Calculated properties

We ran PET-OMAD-S (machine-learned potential) on orthorhombic Nb3Cu2S6Te in Amm2, #38 and found that its E_form is -0.86 eV atom⁻¹. When orthorhombic ordered Zr0.5Ti0.5O2 in Pmmn, #59 is calculated with PBE, the E_form is -3.10 eV atom⁻¹. Experimentally, ZrTiO4 (Pbcn) has a formation enthalpy of -2024.1 kJ/mol, or -3.4964 eV/atom (298 K).